Relaxed structures from a DFT study of these cases:
- the reaction Mn(CH3CN)* + CH3CN(g) → Mn(CH3CN)2* at a top Mn atom (originally bonded to 5 Cl) on MnCl2(10-14)
- the reaction Mn(CH3CN)2* + 2 Cl* → Mn vacancy + MnCl2(CH3CN)2(g) at a top Mn atom (originally bonded to 5 Cl) on MnCl2(10-14)
- the reaction Mn* + 2 Cl* → Mn vacancy + MnCl2(g) at a top Mn atom (originally bonded to 5 Cl) on MnCl2(10-14)
- the reaction Mn* + 2 Cl* + 2 CH3CN(g) → Mn vacancy + MnCl2(CH3CN)2(g) at a top Mn atom (originally bonded to 5 Cl) on MnCl2(10-14)
- the etch reaction MnCl2(s) + 2 CH3CN(g) → MnCl2(CH3CN)2(g) of bulk MnCl2 (R-3m)
- a top Mn atom (originally bonded to 5 Cl) carrying 1 CH3CN on MnCl2(10-14)
- a top Mn atom (originally bonded to 5 Cl) carrying 2 CH3CN on MnCl2(10-14)

They can include metastable forms and reference structures, such as a clean host or a free molecule. Learned potentials proposed many of the starting structures, and made any amorphous part.

A slab (4 C, 48 Cl, 6 H, 24 Mn and 2 N atoms, net moment 120 μB), relaxed in r2SCAN+rVV10 with the first 18 atoms held:
84
Lattice="13.1473 0 0 5.2802 12.0403 0 0 0 27.5" pbc="T T F"
Cl 13.055 0.14 6
Cl 2.979 2.147 6
Cl 6.051 4.154 6
Cl 9.121 6.161 6
Cl 12.193 8.168 6
Cl 15.264 10.174 6
Cl 8.175 0.903 6.336
Cl 11.246 2.909 6.336
Cl 14.317 4.916 6.336
Cl 4.241 6.923 6.336
Cl 7.312 8.93 6.336
Cl 10.383 10.937 6.336
Mn 10.707 0.38 6.488
Mn 13.779 2.386 6.488
Mn 3.703 4.393 6.488
Mn 6.774 6.4 6.488
Mn 9.845 8.407 6.488
Mn 12.916 10.414 6.488
Mn 8.031 1.113 8.813
Mn 11.117 3.107 8.822
Mn 14.183 5.131 8.812
Mn 4.092 7.193 8.839
Mn 10.196 11.182 8.84
Cl 10.545 0.638 8.932
Cl 5.559 1.582 8.86
Cl 13.608 2.638 8.932
Cl 8.638 3.573 8.851
Cl 3.533 4.678 8.918
Cl 11.686 5.565 8.851
Cl 6.591 6.701 8.925
Cl 14.746 7.585 8.859
Cl 9.642 8.696 8.925
Mn 7.139 9.194 8.869
Cl 12.724 10.684 8.918
Cl 4.683 9.633 8.995
Cl 7.723 11.619 8.994
Cl 9.12 6.163 11.327
Cl 7.991 1.228 11.351
Mn 5.518 1.64 11.409
Cl 3.064 2.169 11.377
Cl 11.038 3.228 11.393
Mn 8.567 3.66 11.378
Cl 6.095 4.18 11.36
Cl 14.093 5.216 11.35
Mn 11.635 5.664 11.377
Cl 4.019 7.217 11.38
Mn 14.704 7.647 11.408
Cl 12.147 8.139 11.361
Cl 15.209 10.106 11.378
Cl 10.201 11.256 11.381
Cl 7.1 9.254 11.485
Mn 4.619 9.733 11.627
Mn 7.655 11.721 11.625
Cl 13.082 0.095 11.872
Mn 8.955 6.413 13.73
Mn 3.025 2.37 13.821
Mn 5.967 4.392 13.79
Mn 12.007 8.337 13.791
Mn 15.04 10.22 13.822
Cl 5.596 1.91 13.918
Cl 8.499 3.899 13.927
Cl 11.443 5.823 13.925
Cl 14.429 7.681 13.918
Cl 10.156 0.556 14.068
Cl 13.836 2.961 14.064
Cl 4.19 9.496 14.051
Cl 8.044 12.016 14.051
Cl 3.696 4.601 14.495
Cl 6.673 6.624 14.465
Cl 9.68 8.585 14.469
Cl 12.727 10.501 14.497
Mn 12.355 1.21 14.574
H 7.685 9.908 16.017
N 5.34 11.944 15.976
N 11.459 2.581 16.067
H 6.19 8.956 16.104
C 5.949 11.003 16.235
C 10.876 3.466 16.511
C 6.715 9.822 16.514
H 10.578 5.509 16.721
H 9.104 4.515 16.77
C 10.148 4.572 17.08
H 6.855 9.703 17.588
H 10.21 4.536 18.167

A slab (4 C, 48 Cl, 6 H, 24 Mn and 2 N atoms, net moment 120 μB), relaxed in r2SCAN+rVV10 with the first 18 atoms held:
84
Lattice="13.1473 0 0 5.2802 12.0403 0 0 0 27.5" pbc="T T F"
Cl 13.055 0.14 6
Cl 2.979 2.147 6
Cl 6.051 4.154 6
Cl 9.121 6.161 6
Cl 12.193 8.168 6
Cl 15.264 10.174 6
Cl 8.175 0.903 6.336
Cl 11.246 2.909 6.336
Cl 14.317 4.916 6.336
Cl 4.241 6.923 6.336
Cl 7.312 8.93 6.336
Cl 10.383 10.937 6.336
Mn 10.707 0.38 6.488
Mn 13.779 2.386 6.488
Mn 3.703 4.393 6.488
Mn 6.774 6.4 6.488
Mn 9.845 8.407 6.488
Mn 12.916 10.414 6.488
Mn 8.031 1.113 8.813
Mn 11.117 3.107 8.822
Mn 14.183 5.131 8.812
Mn 4.092 7.193 8.839
Mn 10.196 11.182 8.84
Cl 10.545 0.638 8.932
Cl 5.559 1.582 8.86
Cl 13.608 2.638 8.932
Cl 8.638 3.573 8.851
Cl 3.533 4.678 8.918
Cl 11.686 5.565 8.852
Cl 6.591 6.701 8.925
Cl 14.746 7.585 8.86
Cl 9.642 8.696 8.925
Mn 7.139 9.194 8.869
Cl 12.724 10.684 8.918
Cl 4.683 9.633 8.994
Cl 7.724 11.619 8.993
Cl 9.121 6.163 11.326
Cl 7.99 1.228 11.351
Mn 5.517 1.641 11.408
Cl 3.064 2.17 11.376
Cl 11.038 3.228 11.394
Mn 8.567 3.661 11.378
Cl 6.096 4.181 11.36
Cl 14.093 5.216 11.351
Mn 11.635 5.663 11.379
Cl 4.019 7.218 11.38
Mn 14.704 7.648 11.408
Cl 12.148 8.138 11.36
Cl 15.209 10.106 11.379
Cl 10.201 11.257 11.381
Cl 7.1 9.254 11.485
Mn 4.619 9.733 11.627
Mn 7.654 11.722 11.625
Cl 13.082 0.094 11.869
Mn 8.956 6.415 13.729
Mn 3.024 2.372 13.819
Mn 5.968 4.392 13.791
Mn 12.006 8.34 13.789
Mn 15.04 10.222 13.822
Cl 5.595 1.91 13.918
Cl 8.499 3.899 13.924
Cl 11.441 5.826 13.929
Cl 14.428 7.682 13.918
Cl 10.157 0.558 14.069
Cl 13.834 2.962 14.064
Cl 4.191 9.497 14.051
Cl 8.042 12.018 14.05
Cl 3.695 4.603 14.489
Cl 6.677 6.621 14.475
Cl 9.677 8.593 14.456
Cl 12.728 10.503 14.498
Mn 12.353 1.213 14.58
H 7.686 9.911 16.016
N 5.339 11.945 15.978
N 11.46 2.586 16.071
H 6.192 8.958 16.1
C 5.95 11.004 16.236
C 10.888 3.479 16.514
C 6.716 9.824 16.512
H 9.154 4.604 16.687
H 10.673 5.522 16.806
C 10.172 4.593 17.08
H 6.856 9.703 17.586
H 10.14 4.501 18.166

A slab (4 C, 48 Cl, 6 H, 24 Mn and 2 N atoms, net moment 120 μB), relaxed in r2SCAN+rVV10 with the first 18 atoms held:
84
Lattice="13.1473 0 0 5.2802 12.0403 0 0 0 27.5" pbc="T T F"
Cl 13.055 0.14 6
Cl 2.979 2.147 6
Cl 6.051 4.154 6
Cl 9.121 6.161 6
Cl 12.193 8.168 6
Cl 15.264 10.174 6
Cl 8.175 0.903 6.336
Cl 11.246 2.909 6.336
Cl 14.317 4.916 6.336
Cl 4.241 6.923 6.336
Cl 7.312 8.93 6.336
Cl 10.383 10.937 6.336
Mn 10.707 0.38 6.488
Mn 13.779 2.386 6.488
Mn 3.703 4.393 6.488
Mn 6.774 6.4 6.488
Mn 9.845 8.407 6.488
Mn 12.916 10.414 6.488
Mn 8.032 1.117 8.816
Mn 11.114 3.109 8.826
Mn 14.18 5.134 8.817
Mn 4.09 7.188 8.839
Mn 10.2 11.182 8.839
Cl 10.539 0.642 8.931
Cl 5.559 1.586 8.868
Cl 13.605 2.647 8.931
Cl 8.635 3.575 8.858
Cl 3.529 4.68 8.921
Cl 11.687 5.567 8.86
Cl 6.591 6.697 8.924
Cl 14.743 7.586 8.866
Cl 9.65 8.694 8.924
Mn 7.145 9.191 8.865
Cl 12.723 10.69 8.921
Cl 4.684 9.618 8.955
Cl 7.738 11.616 8.956
Cl 9.119 6.166 11.306
Cl 7.979 1.235 11.37
Mn 5.5 1.65 11.416
Cl 3.044 2.192 11.377
Cl 11.034 3.233 11.402
Mn 8.569 3.661 11.387
Cl 6.092 4.188 11.36
Cl 14.094 5.226 11.37
Mn 11.636 5.662 11.391
Cl 4.017 7.243 11.385
Mn 14.708 7.663 11.412
Cl 12.147 8.142 11.359
Cl 15.198 10.13 11.373
Cl 10.181 11.272 11.385
Cl 7.11 9.24 11.472
Cl 13.091 0.088 11.649
Mn 4.625 9.768 11.579
Mn 7.626 11.728 11.581
Mn 8.932 6.457 13.691
Mn 2.965 2.38 13.811
Mn 5.934 4.412 13.784
Mn 12.002 8.376 13.782
Mn 15.056 10.28 13.807
Cl 5.551 1.93 13.926
Cl 8.478 3.935 13.935
Cl 11.419 5.856 13.937
Cl 14.433 7.732 13.921
Cl 4.209 9.589 14.029
Cl 7.957 12.035 14.031
Cl 10.193 0.63 14.148
Cl 13.755 2.958 14.159
Cl 6.652 6.648 14.449
Cl 3.646 4.615 14.46
Cl 9.67 8.619 14.455
Cl 12.736 10.554 14.456
Mn 12.233 1.393 14.962
H 6.87 9.5 15.276
C 5.933 11.06 16.233
N 5.296 12.019 16.174
N 11.325 2.771 16.335
C 6.722 9.865 16.294
H 9.539 5.337 16.375
C 10.731 3.678 16.717
H 7.697 10.08 16.733
H 6.198 9.099 16.867
C 9.99 4.807 17.214
H 10.659 5.483 17.747
H 9.2 4.466 17.883

A slab (4 C, 48 Cl, 6 H, 24 Mn and 2 N atoms, net moment 120 μB), relaxed in r2SCAN+rVV10 with the first 18 atoms held:
84
Lattice="13.1473 0 0 5.2802 12.0403 0 0 0 27.5" pbc="T T F"
Cl 13.055 0.14 6
Cl 2.979 2.147 6
Cl 6.051 4.154 6
Cl 9.121 6.161 6
Cl 12.193 8.168 6
Cl 15.264 10.174 6
Cl 8.175 0.903 6.336
Cl 11.246 2.909 6.336
Cl 14.317 4.916 6.336
Cl 4.241 6.923 6.336
Cl 7.312 8.93 6.336
Cl 10.383 10.937 6.336
Mn 10.707 0.38 6.488
Mn 13.779 2.386 6.488
Mn 3.703 4.393 6.488
Mn 6.774 6.4 6.488
Mn 9.845 8.407 6.488
Mn 12.916 10.414 6.488
Mn 8.018 1.138 8.824
Mn 11.108 3.121 8.828
Mn 14.18 5.126 8.832
Cl 11.696 5.579 8.843
Mn 4.091 7.158 8.833
Mn 7.148 9.192 8.84
Mn 10.215 11.184 8.84
Cl 10.536 0.651 8.925
Cl 5.536 1.584 8.896
Cl 13.612 2.648 8.936
Cl 8.634 3.581 8.864
Cl 3.524 4.659 8.932
Cl 6.587 6.692 8.922
Cl 14.753 7.576 8.872
Cl 9.649 8.7 8.921
Cl 4.669 9.613 8.896
Cl 12.727 10.697 8.918
Cl 7.739 11.638 8.925
Cl 9.108 6.179 11.318
Cl 12.178 8.18 11.328
Cl 15.227 10.148 11.347
Cl 7.989 1.227 11.364
Cl 11.047 3.258 11.389
Mn 8.571 3.664 11.42
Cl 6.092 4.151 11.352
Cl 14.075 5.238 11.401
Mn 11.602 5.708 11.368
Cl 4.017 7.248 11.387
Mn 14.697 7.672 11.423
Cl 7.084 9.273 11.397
Cl 10.176 11.256 11.394
Mn 5.48 1.661 11.457
Mn 4.613 9.719 11.461
Mn 7.668 11.765 11.499
Cl 13.029 0.134 11.558
Cl 3.042 2.13 11.671
Mn 8.903 6.466 13.74
Mn 11.976 8.45 13.75
Mn 5.941 4.407 13.787
Mn 15.044 10.422 13.774
Cl 8.489 3.959 13.928
Cl 11.446 5.925 13.895
Cl 14.483 7.857 13.935
Cl 5.724 1.844 13.978
Cl 4.351 9.776 13.958
Cl 7.595 11.81 13.976
Mn 12.838 0.27 14.117
Cl 10.425 0.632 14.224
Cl 3.591 4.533 14.161
N 13.361 2.359 14.344
Cl 6.583 6.671 14.326
Cl 9.646 8.675 14.34
Mn 3.295 2.074 14.375
Cl 12.712 10.646 14.35
C 13.531 3.314 14.969
H 14.075 5.309 15.159
C 13.773 4.47 15.786
N 5.338 11.932 16.212
H 12.862 4.726 16.327
H 14.581 4.219 16.478
Cl 3.02 2.003 16.664
C 6.107 11.608 17.005
H 8.055 11.137 17.459
C 7.086 11.169 17.96
H 6.823 10.179 18.334
H 7.149 11.882 18.781

A molecule (4 C, 2 Cl, 6 H, 1 Mn and 2 N atoms, net moment 5 μB), relaxed in r2SCAN+rVV10:
15
pbc="F F F"
Mn -0.523 -0.573 -1.17
Cl 0.458 -2.498 -1.803
Cl -2.205 0.623 -2.071
N -1.137 -0.921 0.857
C -1.743 -1.353 1.733
C -2.511 -1.902 2.821
H -3.529 -1.517 2.783
H -2.536 -2.989 2.739
H -2.059 -1.627 3.774
N 1.092 0.829 -0.999
C 1.935 1.54 -1.327
C 2.987 2.427 -1.752
H 3.554 2.773 -0.888
H 3.658 1.901 -2.43
H 2.559 3.287 -2.267
